Computed values

The initial uptake of HfI4 after the inhibitor aniline (100 Pa; a full layer wherever it stays) on clean tungsten (110) versus OH-terminated amorphous SiO₂ (4.1 OH/nm²) (at 10 Pa precursor) was studied in transition-state theory on optB88-vdW//r2SCAN+rVV10 (no better than guessing on published processes) (remark: r2SCAN+rVV10 missed its lab check on sticking probabilities; first steps on ideal surfaces, not a film's selectivity; one patch of a glass that a learned potential made; the reference surface relaxed to a lower form; the slab has a lower form; this approach missed its lab check on selectivity; uptake on W(110) may be too high), where its log10 of the uptake rate on W(110) over that on SiO2 (150 °C) equals 0.0, its log10 of the uptake rate on W(110) over that on SiO2 (250 °C) equals 0.0 and its log10 of the uptake rate on W(110) over that on SiO2 (350 °C) equals 0.0. the reaction BHN(CH3)2* → N(CH3)2* + BH* on Mo(110) was studied in harmonic transition-state theory on rev-vdW-DF2 (remark: this method missed its lab check on barriers), where its log10 of the forward rate constant in s⁻¹ (200 °C) equals -0.8, its log10 of the forward rate constant in s⁻¹ (300 °C) equals 1.6, its log10 of the forward rate constant in s⁻¹ (400 °C) equals 3.3 and its log10 of the backward rate constant in s⁻¹ (300 °C, per site at unit coverages) equals 4.8. Within ωB97M-V//r2SCAN+rVV10, the reaction O-H* + Ru(cymene)(chd) → O-Ru(chd)(cymene·H)* (Ru(cymene)(chd) = (1,3-cyclohexadiene)(p-cymene)ruthenium) at a full inhibitor layer of acetic acid (bound by AcOH + OH* → C2H3O2* + H2O; 3.4 per nm²), less one molecule per cell, on amorphous SiO₂ with 4.1×10¹⁴ OH/cm² (supercell area of 1.45 nm²) (remark: not checked against measurements; an unconfirmed saddle; one patch of a glass that a learned potential made; the slab has a lower form) is found to have a transition-state energy (relative to the separated reactants) of 1.34 eV, an activation barrier (from the adsorbed state) of 2.37 eV and a shift of the transition-state energy by the inhibitor (inhibited less uninhibited surface, each at its best site) of 0.81 eV. Within ωB97M-V//ωB97X-D3(BJ), electron-impact cracking of TeHBr gas to TeBr⁺ + H + 2e⁻ (remark: not checked against measurements) is found to have a thermochemical threshold energy at 0 K of 11.24 eV. Within r2SCAN+rVV10, a free-standing (001) slab of tetragonal (P42/nmc) Hf₀.₅Zr₀.₅O₂ with 5 cation layers (orientation given in the axes of a 3.6 × 3.6 × 5.2 Å cell, Hf planes alternating with Zr planes, both faces clean) (remark: not checked against measurements; the k-mesh can miss a band edge) is found to have an electron affinity (from the bulk band edge, mean of both faces) of 3.38 eV. Within PBEsol on r2SCAN geometries, the γ-line for a rigid shift of 1/2[1-10] on the (111) plane of SiC (space group F-43m) (shuffle set, 2% biaxial tensile strain in the slip plane) (remark: not checked against measurements) is found to have a unstable stacking fault energy (relaxed only along the normal) of 3776 mJ/m². the ionization equilibrium [VOF₄(H₂O)]⁻ ⇌ H⁺ + [VOF₄(OH)]²⁻ in water was studied in LC-ωPBE-D3(BJ)/SMD//B3LYP-D4 with no outer waters and a literature proton hydration energy (remark: the same calculation in ωB97M-V/SMD missed its lab check; the method's mean absolute error on like measurements is 4.1 log units), where its pKa at 25 °C equals 15.5. Within DFT (r2SCAN), ferroelectric orthorhombic (Pca2_1) Hf₀.₂₅Zr₀.₇₅O₂ with 3.12% uncompensated oxygen vacancies (per O site) (zero stress, single Zr₂₄Hf₈O₆₂ SQS, single domain, axis 1 ∥ long axis, axis 3 ∥ P (fluorite reference)) (remark: not checked against measurements) is found to have a piezoelectric constant d33 of -3.3 pm/V, a piezoelectric constant d31 of -2.8 pm/V, a piezoelectric constant d32 of -2.4 pm/V, a piezoelectric constant d15 of -3.2 pm/V, a piezoelectric constant d24 of 7.9 pm/V and a piezoelectric constant d33,f of a clamped film (along c) of -4.95 pm/V. a Pca2_1 ZrO₂ (111) slab in vacuum (5 cation layers) (top and bottom surfaces each with 6 adsorbed H₂O per 46 Å² cell, polar direction c) was studied in one-shot HSE06 on r2SCAN+rVV10 orbitals and geometries (remark: not checked against measurements), where its energy of the crystal that it was cut from relative to the bulk monoclinic (P21/c) phase equals 62.4 meV per cation. Within transition-state theory on HSE06-D3(BJ)//r2SCAN+rVV10, the reaction MoOF4 → MoOF3* + F* at a full inhibitor layer of acetic acid (bound by AcOH + NH2* → C2H3O2* + NH3; 4.3 per nm²), less one molecule per cell, on amorphous Si₃N₄ with 4.3×10¹⁴ cm⁻² NH₂ and 4.3×10¹⁴ cm⁻² NH (1.16 nm² surface unit cell, gas-phase pressure of 10 Pa) (remark: not checked against measurements; from a constrained structure, not a true saddle; its edge-sharing tetrahedra may be unusually reactive; one patch of a glass that a learned potential made; other bonds change too; the product can fall back, so it assumes a further step that takes 1 s; the slab has a lower form; the true top may be higher; with estimated vibrations) is found to have a log10 of the net rate per site in s⁻¹, ignoring competing reactions (250 °C) of 0.7, a log10 of the net rate per site in s⁻¹, ignoring competing reactions (400 °C) of -1.9 and a log10 of the net rate per site in s⁻¹, ignoring competing reactions (550 °C) of -3.8. gaseous SbH3 (name: antimony trihydride) was studied in CCSD(T)//ωB97X-D3(BJ) (remark: not checked against measurements; the ion is at best metastable), where its adiabatic electron affinity equals -0.64 eV and its anion vertical detachment energy equals 0.45 eV. the gas-phase reaction TiBr(OMe)3 → Ti(OMe)3 + Br was studied in CCSD(T)//PBE0-D3(BJ), where its bond dissociation enthalpy at 298 K equals 356.9 kJ/mol. the elementary step CH₂NH* → CH₂* + NH* on Si-terminated RhSi(011) in the MnP structure (b < a < c setting) was studied in optB88-vdW//rev-vdW-DF2 (remark: the same calculation in rev-vdW-DF2 missed its lab check), where its activation barrier from the adsorbed reactant equals 1.50 eV and its energy of the transition state relative to the gas-phase reactant equals 0.03 eV. the breaking of the Si-O bond in a cluster model of SiO₂, Si(OH)₂F-OSi(OH)₃, on reaction with H₃PO₄ in the aqueous phase (explicit solvation by 3 further H2O, 1 mol dm⁻³ etchant, by an associative mechanism) was studied in ωB97M-V/SMD//B3LYP-D4 (remark: this method missed its lab check), where its Gibbs energy of the product complex relative to the separated reactants (25 °C) equals 38.3 kJ/mol. gaseous TaCl4 was studied in PBE0-D3(BJ), where its Ta-Cl distance (centre to ligand) equals 2.266 Å, its intrinsic atomic orbital charge on the central Ta equals 1.15 e and its Bader charge on the central Ta equals 2.23 e. Within r2SCAN+rVV10, the ligand transfer F* + HBr → Br* + HF, which hands Br to a top Zn atom (originally bonded to 4 F and 1 O) on fluorinated (10-10)-oriented wurtzite ZnO, fluorine areal density 11.9×10¹⁴ cm⁻² (cell area 1.34 nm²) (remark: the surface is metastable, as it has a lower form) is found to have a zero-point correction to the adsorption energy before reaction of 0.05 eV and a zero-point correction to the reaction energy (from the separated reactants to the separated products) of 0.05 eV.